Calculated properties

CrIr3 (P63/mmc) by DFT-LDA → net magnetic moment 0.00 μB/atom
Gd3S2F4 (I4/mmm) by DFT (PBEsol) → formation energy -3.28 eV/atom
Ni4AuSn (C2/m) by SevenNet-0 (machine-learned potential) → lowest optical phonon at the zone centre (negative if imaginary) 60.02 cm⁻¹
SbAl4PAs4 (Imm2), at 2 GPa by HSE06 hybrid DFT → computed band gap 0.00 eV
C6H10Cl4N4Pt (P-1), 1.5 GPa by HISS → computed band gap 4.70 eV
LaHBrI (P-3m1) by r2SCAN+D3(BJ) → volume 27.7 Å³/atom
Ga2Al3N3P2 (R3m) by SevenNet-0 (machine-learned potential) → bulk modulus 85 GPa
Ta5W4Al (P4/mmm) by HSE06 hybrid DFT → formation energy -0.15 eV/atom